trigonal AlBN2 (P3m1), point defect V_N⁰ (next to 1 B), biaxially strained by -1% in the (0001) plane, cell of 36 atoms | GGA-PBE | net spin magnetization integrated over the cell: 1 Bohr magnetons | max. atomic spin moment m_s: 0.446 Bohr magnetons
TaNbO5 (P2/m), N substituting for O (site 2 of 6), 1 in 20 | r²SCAN | net spin magnetization integrated over the cell: 1 Bohr magnetons | max. atomic spin moment m_s: 0.617 Bohr magnetons
triclinic Al4InSb5 (P1), point defect V_Al⁰ (site 3 of 4), simulation box of 30 atoms | GGA-PBEsol (remark: doubtful) | net spin magnetization integrated over the cell: 0.917 Bohr magnetons
tetragonal GeSiC2 (P-4m2), point defect Ga_Ge, substituted fraction x = 1/8 | r²SCAN (remark: doubtful) | net spin magnetization integrated over the cell: 0.348 Bohr magnetons | max. atomic spin moment m_s: 0.024 Bohr magnetons